We ran ωB97X-D3(BJ) on gaseous MoO(C2H5)F3 and found that its dipole moment is 2.37 D. When the gas-phase ligand exchange MnCp2 + Al(CH3)3 → Mn(CH3)Cp + Al(CH3)2Cp is calculated with collision-limit rate theory on ωB97M-V//ωB97X-D3(BJ) (remark: not checked against measurements; no saddle was found, and the real rate may be far lower; a ground state's spin is unsure), the log₁₀ of the upper-bound fraction of reactive collisions at 100 °C (infinite-pressure limit) is -8.2, the log₁₀ of the upper-bound fraction of reactive collisions at 200 °C (infinite-pressure limit) is -6.4, the log₁₀ of the upper-bound fraction of reactive collisions at 300 °C (infinite-pressure limit) is -5.2 and the log₁₀ of the upper-bound fraction of reactive collisions at 400 °C (infinite-pressure limit) is -4.4. When Al(N(CH3)2)2Cp adsorbed on Al-terminated Ni2Al3(10-11) is calculated with rev-vdW-DF2 (remark: an adsorbate's ring lies on the surface, and has nearly left its metal), the ZPE change on adsorption is 0.03 eV, the adsorption-induced work function shift Δφ for a surface area of 1.93 nm² per adsorbate is -0.65 eV and the highest-frequency harmonic mode of the adsorbate is 3087 cm^-1. We ran RPBE on isolated Ir(ads) on biaxially strained Au(111) (ε = −1.5%, compressive) (remark: not checked against measurements; functionals disagree on its spin) and found that its lowest-barrier direction's hop activation energy is 0.098 eV and its activation energy for adatom exchange with a surface atom is 0.426 eV. When the gas-phase HfH3(CH3O)···BH3 adduct formed prior to ligand exchange to HfH4 and BH2OCH3 (singlet) is calculated with ωB97X-D3(BJ), the H-B MBO (additional reactant–reactant bond) is 0.70 and the Hirshfeld fragment charge (first reactant) is 0.17 e. We ran PBEsol ΔSCF on r2SCAN geometries on the arsenic-silicon pair (As_Ga–Si_Ga) in cubic gallium(III) arsenide (charge +1, atom: Ga with 4 As at 2.43 to 2.49 Å, 4.0 Å from the defect) (remark: such values missed their lab check, which had only other elements; one k-point can split like atoms by about 0.3 eV) and found that its EB(Ga 2p) − EB(Ga 2p, perfect crystal) is 0.32 eV. When an S atom (bonded to H and C) of gaseous methanethiol (MeSH) (isolated molecule) is calculated with all-electron r2SCAN ΔSCF on r2SCAN+rVV10 geometries, the ΔEB(S 2p3/2) relative to S bound to 2 H in H2S(g) is -0.74 eV. We ran G0W0@ωB97X-D3(BJ)//ωB97X-D3(BJ) on gaseous Pt(MeCp) (name: (methylcyclopentadienyl)platinum) (remark: not checked against measurements) and found that its ionization energy of occupied level 13, counted from the highest, degenerate levels grouped is 13.1 eV, its ionization energy of occupied level 14, counted from the highest, degenerate levels grouped is 14.1 eV, its ionization energy of occupied level 15, counted from the highest, degenerate levels grouped is 14.6 eV, its ionization energy of occupied level 16, counted from the highest, degenerate levels grouped is 16.6 eV, its ionization energy of occupied level 17, counted from the highest, degenerate levels grouped is 17.4 eV and its ionization energy of occupied level 18, counted from the highest, degenerate levels grouped is 18.0 eV. When the gallium-gallium pair (Ga_Zr–Ga_Zr) in monoclinic zirconium dioxide (charge -1, spin 1/2, about C1 symmetry, nucleus: Ga with 4 O at 1.91 to 1.94 Å, part of the defect, 2.61 Å from the atom with the most spin) is calculated with r2SCAN on HSE06 geometries (remark: this charge is never the stable one; the isotropic part lacks core polarization; in a test radical the isotropic part was over 25% off the all-electron value), the isotropic hf interaction constant a of ⁶⁹Ga is -46.4 MHz and the dipolar hyperfine coupling T(⁶⁹Ga) (A∥ = A_iso + 2T) is -0.98 MHz. When interstitial sulfur (S_i) diffusion in rutile germania (path: the lowest for long-range travel along one line, charge 0) is calculated with GGA-PBEsol (remark: a rival form or path lies close; not checked against measurements), the migration volume (positive if pressure raises the barrier) is -1.9 Å^3, the rate of change of the diffusion barrier with equibiaxial tensile strain in the (001) plane is 127 meV/% and the strain sensitivity of the diffusion (migration) barrier, ∂Em/∂ε, uniaxial stress along [100], tension positive is 31 meV/%. We ran r2SCAN+rVV10 on the band of the C-H stretch of CH2 bonded to three Mo (the higher in wavenumber of 2 such; one mode per cell) at the reacting site after the step Me* → CH2* + H* (earlier: Me is adsorbed alone) on pristine Mo(110) (1.1 nm² cell) (remark: such values missed their lab check in r2SCAN+rVV10; the product may have lower forms) and found that its harmonic frequency is 3035 cm^-1, its Morse estimate of the anharmonic vibrational wave number is 2901 cm^-1 and its harmonic vibrational frequency upon H-to-D isotopic substitution is 2228 cm^-1. When Zr randomly substituted for Al in RuAl (ruthenium aluminide) (space group #221) (11.8 per 100 lattice sites, or 24% of the Al sites) is calculated with GGA-PBEsol, the density of states at the Fermi level is 0.78 states/(eV atom). We ran HSE06 on r2SCAN geometries on an O atom (bonded to 1 In and 2 Ga; 3.42 Å from the defect) at an O vacancy with one H 3.0 Å away (charge -1; as H on metal; the missing O was bonded to 3 Ga; the metals nearest to the vacant site are Ga at 1.4 Å, Ga at 1.7 Å, Ga at 2.2 Å, Ga at 3.5 Å and Ga at 3.5 Å) in amorphous In-Ga-O with In:Ga = 1:5 (remark: such values missed their lab check; a learned potential made the glass; metals trap two of the electrons, and in HSE06 such forms are almost never as stable as charge +1; includes a lasting rearrangement of the glass) and found that its ¹⁷O quadrupolar coupling constant C_Q is 4.66 MHz. When an In atom (bonded to 5 O; 3.24 Å from the defect) at an O vacancy holding one H (charge +1; as H on metal; the missing O was bonded to 2 In and 1 Ga; nearest metals Ga at 1.8 Å, In at 2.1 Å, In at 2.6 Å, In at 3.2 Å and In at 3.7 Å) in amorphous In-Ga-Zn-O (In:Ga:Zn = 3:1:1) is calculated with r²SCAN (remark: not checked against measurements; a learned potential made the glass; without the cell's charged background, about 0.2 eV higher per unit of positive charge; with the core hole its sign may differ), the initial-state indium 1s core-electron binding energy minus its mean value in the film without defects is 0.39 eV and the In 1s BE shift (initial state only, same atom, defective minus pristine) is 0.08 eV. We ran harmonic transition-state theory on optB88-vdW//rev-vdW-DF2 on the reaction SiH3Cl* → SiH2Cl* + H* on Si-terminated tetragonal MoSi2(112) precovered with 19.4 Mo per nm² (1.24 nm² cell) (remark: the same calculation in rev-vdW-DF2 missed its lab check on clean surfaces' barriers; an adsorbed state may be short-lived; the path may rise further; only an estimate, as no saddle converged) and found that its log10 of the site-normalized backward rate constant in s⁻¹ at unit coverages, 300 °C is -6.9. When an O atom (of a hydroxyl; neighbours Zn at 2.07 Å (which has 5 O), In at 2.25 Å (4 O), In at 2.27 Å (6 O); H at 0.984 Å; 0.98 Å from the defect) at an O vacancy holding two H (charge +2; as one H on metal and a hydroxyl; the missing O was bonded to 2 In and 2 Zn; nearest metals In at 1.9 Å, Zn at 2.1 Å, Zn at 2.2 Å, Ga at 3.1 Å and In at 3.2 Å) in amorphous In-Ga-Zn-O (In:Ga:Zn = 1:1:4) is calculated with r²SCAN (remark: not checked against measurements; a learned potential made the glass; without the cell's charged background, about 0.2 eV higher per unit of positive charge; with the core hole its sign may differ), the initial-state oxygen 1s core-electron binding energy minus its mean value in the film without defects is 0.38 eV and the O 1s BE shift (initial state only, same atom, defective minus pristine) is 1.03 eV. We ran B3LYP-D4/C-PCM on the second intermediate in the aqueous cleavage of the Si-Si bond of Si(OH)F-Si on an edge of a ten-atom cage cut from silicon and capped with H, as on a (100) face (a cluster model of silicon) by F⁻ with NH4⁺ (3 further explicit waters, etchant at 1 mol/L, its parts already together, associative path; at this point: with the bond broken and a new group on the center) and found that its r(Si–Si_leaving) is 4.146 Å. When the recoil ejection of O from the surface of fluorinated anatase TiO2(001), with 4.7 terminal F per nm² (kick along the outward normal to the O atom, which has 3 O-Ti bonds to the surface and lies 1.90 Å below the highest atom, 1.28 nm² cell at 0 K) is calculated with r²SCAN, the mean O–Ti anchoring bond length, pre-kick is 1.97 Å, the initial Bader charge of the O recoil atom is -1.17 e and the mean Bader charge ⟨q_Ti⟩ of its bonding partners before the recoil is 2.28 e. We ran rev-vdW-DF2 on surface Ni(PF3)4 splitting into Ni(PF3)3 and PF3, all adsorbed, on Al/Ni-terminated NiAl(110) precovered with 7.3 CH3 per nm² (1.64 nm² cell) (remark: this method missed its lab check on clean surfaces' barriers) and found that its reaction barrier measured from the adsorbed reactant is 1.30 eV, its transition-state energy referenced to the vapor-phase reactant is 0.80 eV and its transition-state energy relative to that on the clean surface, both referenced to the gas phase is -0.05 eV. When GaN:Ca,Sn (8.33 and 8.33 cat%, respectively), layered hexagonal structure with the layers fixed flat (stress-free, one quasi-random Ga40Ca4Sn4N48 cell) is calculated with r2SCAN+rVV10 (remark: the same calculation in HSE06 missed its lab check), the theoretical band gap Eg (counting any defect levels) is 1.3 eV. When the second transition state in the aqueous oxidation of the Si-Ge bond of SiH2(GeH3)-GeH3 (a cluster model of SiGe) by HO2⁻ (6 further explicit waters, etchant at 1 mol/L, multistep oxidation; at this point: Ge-O forms, Si-Ge breaks, O-O breaks and H transfer) is calculated with B3LYP-D4/C-PCM, the distance between the central Si and the leaving Ge is 2.608 Å and the abs(ν_imag) is 464 cm^-1. We ran HISS on H_i defect in amorphous In-Ga oxide, cation ratio In:Ga = 1:1 (180-atom sample no. 1, Fermi level at the conduction band minimum, against ½H2) (remark: a learned potential made the glass; not checked against measurements) and found that its formation energy of the most favorable site in the +1 charge state is -1.14 eV. We ran r2SCAN on r2SCAN+rVV10 geometries on reacted HCOOH (split into CHO2 (on Hf) and H (on O)) on hydroxylated monoclinic HfO2(001), with 7.6 bridging OH per nm² (coverage 0.95 per nm²) (remark: other products may be lower) and found that its E_vac(with adsorbate) − E_vac(without adsorbate) is 0.00 eV. When the aluminum-carbon pair (Al_Si–C_Si) in alpha-quartz silicon dioxide (space group #154) (in its lowest form at each charge) is calculated with DD-r2SCAN (remark: not checked against measurements), the defect relaxation volume in charge state -1 at EF = E_VBM is -17.4 Å^3, the V_rel (q = -1, EF = CBM) is -38.1 Å^3, the formation energy shift per percent of tensile biaxial (001) strain, q = -1, at EF = EV is 60 meV/%, the rate of change of the formation energy with uniaxial-stress tensile strain along [100], q = -1, Fermi energy at the valence band edge, lowest value over orientations is -13 meV/% and the upper limit over orientations of the formation energy vs. tensile strain slope, uniaxial stress along [100], charge -1, Fermi energy at the valence band edge is 57 meV/%. We ran HISS on a Si vacancy with added 3 H near the interface of SiO2 on Si0.75Ge0.25(001) strained to Si (3.5 Å into the Si0.75Ge0.25 from interface 1) (remark: one site in one model; one charge is only metastable; the same calculation in HSE06 missed its lab check) and found that its E(+1/0) − EV, with EV of Si0.75Ge0.25 is -0.11 eV. When the sulfur-nickel pair (S_Si–Ni_i) in diamond cubic silicon (space group #227) (in its lowest form at each charge) is calculated with HSE, the P_min (q = +2, EF at VBM), lowest principal value of the elastic dipole tensor Pij (P > 0 for expansion) is 1.8 eV, the middle principal elastic dipole moment at charge +2, Fermi level at VBM (sign convention: positive expands the crystal) is 3.8 eV and the maximum principal elastic dipole, charge +2, EF − E_VBM = 0 (positive for expansion) is 7.0 eV. When chlorine at an interstitial site (Cl_i) in Cd1 Mg3 Te4 (space group #215) (an ordered alloy, in the growth that favours it most, with chemical potentials relative to the elements of -2.36 eV for Cl) is calculated with r2SCAN+rVV10 with HSE06 band edges (remark: a lower state may be missing; the guest may have taken a host atom's site; not checked against measurements), the formation energy at the VBM for charge state +1 is 1.10 eV. We ran transition-state theory on PBEsol with r2SCAN+rVV10's prefactor on a single Ga atom adsorbed on monolayer 1T-PtS2 (remark: the same calculation in r2SCAN+rVV10 missed its lab check on barriers) and found that its surface-diffusion hop rate per path, lowest-barrier direction, 25 °C is 1.4e+09 s⁻¹, its surface-diffusion hop rate per path, lowest-barrier direction, 100 °C is 6.1e+09 s⁻¹, its surface-diffusion hop rate per path, lowest-barrier direction, 250 °C is 3.1e+10 s⁻¹ and its surface-diffusion hop rate per path, lowest-barrier direction, 400 °C is 7.8e+10 s⁻¹. We ran HSE06 on r2SCAN geometries on a Ga atom (bonded to 4 O at 1.85 to 1.96 Å) in amorphous In-Ga-O with In:Ga = 2:1 (defect-free, quenched sample 8) (remark: such values missed their lab check; a learned potential made the glass) and found that its C_Q(⁷¹Ga) is 17.7 MHz. When a parallel bilayer of BN sliding from Ab Bc to Ab Ca stacking (under a vertical pressure of 8 GPa, sites lettered from the bottom, anions in capitals) is calculated with rev-vdW-DF2 (remark: not checked against measurements), the maximum lateral force per unit area during interlayer sliding is 840 MPa. We ran ωB97X-D3(BJ) on the pre-reaction complex of the gas-phase protolysis Mo(NH2)2F4 + NH3 → Mo(NH2)3F3 + HF (singlet) and found that its entropy difference ΔS vs. free reactants (298 K, 1 bar) is -157.0 J/(mol K) and its Hirshfeld fragment charge (first reactant) is -0.23 e. We ran r2SCAN+rVV10 on a single Mg adatom at a triangular-microfacet step edge (B step) on the (111) face of Al and found that its adsorption energy difference between the foot of the step and the terrace (step minus terrace, negative if the step is favored) is -0.671 eV.